Computed values

CsHoS2 (cesium holmium sulfide) (R-3m, No. 166), T = 300 K
functional: r²SCAN+rVV10
lattice thermal conductivity along the a axis within a single 100 nm grain: 3.4 W m⁻¹ K⁻¹
lattice thermal conductivity along the b axis within a single 100 nm grain: 3.4 W m⁻¹ K⁻¹
single-grain lattice thermal conductivity κ_l (c axis, 100 nm grain): 1.8 W m⁻¹ K⁻¹

manganese titanate-II, T = 600 K
functional: r²SCAN+U
lattice thermal conductivity along the a axis within a single 100 nm grain: 3.3 W m⁻¹ K⁻¹
lattice thermal conductivity along the b axis within a single 100 nm grain: 3.3 W m⁻¹ K⁻¹
single-grain lattice thermal conductivity κ_l (c axis, 100 nm grain): 3.1 W m⁻¹ K⁻¹

MnTiGeO6 (P4_2nm, No. 102), T = 600 K
functional: r²SCAN+U
lattice thermal conductivity along the a axis within a single 100 nm grain: 6.1 W m⁻¹ K⁻¹
lattice thermal conductivity along the b axis within a single 100 nm grain: 6.1 W m⁻¹ K⁻¹
single-grain lattice thermal conductivity κ_l (c axis, 100 nm grain): 7.2 W m⁻¹ K⁻¹

triple perovskite barium cobalt niobate, T = 300 K
functional: r²SCAN+U
lattice thermal conductivity along the a axis within a single 100 nm grain: 3.7 W m⁻¹ K⁻¹
lattice thermal conductivity along the b axis within a single 100 nm grain: 3.7 W m⁻¹ K⁻¹
single-grain lattice thermal conductivity κ_l (c axis, 100 nm grain): 3.0 W m⁻¹ K⁻¹

usovite (Ba2CaMgAl2F14), T = 300 K
functional: DFT-r2SCAN
lattice thermal conductivity along the a axis within a single 100 nm grain: 1.2 W m⁻¹ K⁻¹
lattice thermal conductivity along the b axis within a single 100 nm grain: 1.6 W m⁻¹ K⁻¹
single-grain lattice thermal conductivity κ_l (c axis, 100 nm grain): 1.2 W m⁻¹ K⁻¹

GePS (Pnna, No. 52), T = 600 K
functional: r²SCAN+rVV10
lattice thermal conductivity along the a axis within a single 100 nm grain: 3.3 W m⁻¹ K⁻¹
lattice thermal conductivity along the b axis within a single 100 nm grain: 3.9 W m⁻¹ K⁻¹
single-grain lattice thermal conductivity κ_l (c axis, 100 nm grain): 0.42 W m⁻¹ K⁻¹

Ag2Ga2TeSe3 (C2, No. 5), T = 300 K
functional: r²SCAN+rVV10
lattice thermal conductivity along the a axis within a single 100 nm grain: 0.56 W m⁻¹ K⁻¹
lattice thermal conductivity along the b axis within a single 100 nm grain: 0.57 W m⁻¹ K⁻¹
single-grain lattice thermal conductivity κ_l (c axis, 100 nm grain): 0.61 W m⁻¹ K⁻¹

CsLuSe2 (cesium lutetium selenide) (R-3m, No. 166), T = 600 K
functional: r²SCAN+rVV10
lattice thermal conductivity along the a axis within a single 100 nm grain: 1.3 W m⁻¹ K⁻¹
lattice thermal conductivity along the b axis within a single 100 nm grain: 1.3 W m⁻¹ K⁻¹
single-grain lattice thermal conductivity κ_l (c axis, 100 nm grain): 0.90 W m⁻¹ K⁻¹